Simulation summary

Crystal; Space group; Functional; Theoretical band gap [eV]
Heusler Ru2HfSn; #225; r2SCAN, corrected for spin-orbit coupling; 0.00